Q: What does r²SCAN give for CrPd₅Te in P4/mmm, No. 123 (at 4 GPa)?
A: The near-Fermi-level density of states (DOS, window half-width ≈ 0.4 eV) is 0.677 states/eV per atom and the largest atomic spin magnetic moment is 3.683 μB.

Q: What does GGA-PBEsol give for Ti₃S₅ in C2/c, No. 15 (remark: doubtful: the average over energy may be far from the value at the Fermi level itself, and can even change the other way)?
A: The near-Fermi-level density of states (DOS, window half-width ≈ 0.4 eV) is 0.601 states/eV per atom.

Task: estimate the HSE result for Sn₂W₂S₃Se₅ in P3m1, No. 156.
Answer: near-Fermi-level density of states (DOS, window half-width ≈ 0.4 eV) 0.172 states/eV per atom

Task: estimate the HSE result for Sr₃Rh₇Cu₂ in R-3m, No. 166.
Answer: near-Fermi-level density of states (DOS, window half-width ≈ 0.4 eV) 0.640 states/eV per atom

Q: What does MGGAC give for TiIrSi in Pnma, No. 62 (+1% uniaxial strain along [001])?
A: The near-Fermi-level density of states (DOS, window half-width ≈ 0.4 eV) is 0.602 states/eV per atom.

Task: estimate the HSE12s result for Cu₄Ag₂PdIn₃Sn₂ in Pm, No. 6.
Answer: near-Fermi-level density of states (DOS, window half-width ≈ 0.4 eV) 0.294 states/eV per atom

Q: What does GGA-PBEsol give for Ta₂TiSiC₄ in P3m1, No. 156 (P3m1 order with 20% unlike pairs)?
A: The near-Fermi-level density of states (DOS, window half-width ≈ 0.4 eV) is 0.289 states/eV per atom and the total energy with respect to the P3m1 configuration with 40% unlike-atom pairs is -4.778 meV atom⁻¹.

Q: What does r2SCAN+SOC give for IrTl₂PO₈ in Cmmm, No. 65?
A: The near-Fermi-level density of states (DOS, window half-width ≈ 0.4 eV) is 0.166 states/eV per atom, the largest atomic spin magnetic moment is 0.793 μB and the largest magnitude of the atomic orbital moment μL is 0.032 μB.

Q: What does DFT-LDA give for TaNi₂Al₂Ge in I4/mmm, No. 139?
A: The near-Fermi-level density of states (DOS, window half-width ≈ 0.4 eV) is 0.329 states/eV per atom.

Task: estimate the rev-vdW-DF2 result for CaCoRuGe₂ in F222, No. 22 (F222 order).
Answer: near-Fermi-level density of states (DOS, window half-width ≈ 0.4 eV) 0.540 states/eV per atom

Q: What does GGA-PBEsol give for Sn₆Se₅ in C2/m, No. 12?
A: The near-Fermi-level density of states (DOS, window half-width ≈ 0.4 eV) is 0.359 states/eV per atom.

Q: What does r²SCAN give for SrFeN₂ in Cmce, No. 64 (+2.25% biaxial strain in the (100) plane, other dimensions held)?
A: The near-Fermi-level density of states (DOS, window half-width ≈ 0.4 eV) is 0.611 states/eV per atom, the energy relative to the unstrained structure is 10.13 meV atom⁻¹ and the average in-plane normal stress (+ tensile, − compressive) is 4.951 GPa.